Computed values

Within PBE0, NaLu(CO<sub>3</sub>)<sub>2</sub> (C2/c, #15) is found to have a theoretical VBM–CBM gap of 7.04 eV.

Ba<sub>4</sub>O<sub>2</sub>TeSe (P4mm, #99) was studied in HSE06 hybrid DFT, where its theoretical VBM–CBM gap equals 2.75 eV.

Sr2BN2Cl (Pnma) was studied in G0W0 with the Bethe-Salpeter equation (from r2SCAN) (remark: estimated for the indirect exciton, with the direct one at 4.29 eV), where its theoretical optical band gap (G0W0-BSE) equals 4.12 eV.

Within r2SCAN+rVV10, MgZn(CN<sub>2</sub>)<sub>2</sub> (R-3m, #166) is found to have a ρ of 3.32 g cm⁻³, a decomposition energy ΔE<sub>d</sub> (compound minus competing phases) of 16 meV atom⁻¹ and an E<sub>coh</sub> of 5.23 eV per atom.

rock salt SnSe was studied in HSEsol, where its formation enthalpy equals -0.42 eV per atom. Experimentally, SnSe (Pnma) has a formation enthalpy of -88.7 kJ/mol.

Li<sub>2</sub>BeS<sub>2</sub> (P-4m2, #115) was studied in DFT (PBE), where its formation enthalpy equals -1.06 eV per atom.

La<sub>7</sub>Pt<sub>9</sub>Bi<sub>2</sub> (Cmmm, #65) was studied in DFT (PBE), where its ρ equals 11.71 g cm⁻³, its decomposition energy ΔE<sub>d</sub> (compound minus competing phases) equals 30 meV atom⁻¹, its E<sub>coh</sub> equals 5.76 eV per atom and its DOS(E<sub>F</sub>) equals 0.52 per eV per atom.

Within r2SCAN meta-GGA, MoAl<sub>3</sub> (Immm, #71) is found to have a largest atom-resolved magnetic moment of 0.52 μ_B, a volume magnetization μ<sub>0M</sub> of 0.00 T, a magnitude of the spin polarization at the Fermi level of 0.0 % and a lowest energy among non-FM spin configurations, referenced to FM of -14 meV per magnetic atom.

PbF3 (R-3m) was studied in r2SCAN+rVV10, where its ρ equals 7.59 g cm⁻³ and its E<sub>coh</sub> equals 3.74 eV per atom.

NiMnO<sub>3</sub> (R3c, #161) was studied in r2SCAN+U, where its net magnetization equals 0.20 μB/atom. Experiment gives NiMnO3 (ilmenite, R-3) a saturation moment per atom of 0.14 μB (approximate, per formula unit).

MgAg<sub>2</sub>Sn (Pmma, #51) was studied in DFT (PBE), where its bulk modulus B<sub>0</sub> equals 65 GPa.

Within r2SCAN+U, Cs<sub>3</sub>NiF<sub>6</sub> (C2/m, #12) is found to have a theoretical VBM–CBM gap of 1.09 eV.

Within r2SCAN meta-GGA, Mn<sub>2</sub>Ni<sub>4</sub>SnSb (R-3m, #166) is found to have a volume per atom of 13.7 A^3/atom.

KAgO (I4/mmm, #139) was studied in DFT (PBE), where its net magnetization equals 0.00 μB/atom.

Li<sub>5</sub>SeS<sub>2</sub> (P3m1, #156) was studied in HSE06 hybrid DFT, where its theoretical VBM–CBM gap equals 1.94 eV.

Within r2SCAN meta-GGA, Sc2Co3RuSi4 (P-4m2) is found to have a bulk modulus B<sub>0</sub> of 171 GPa.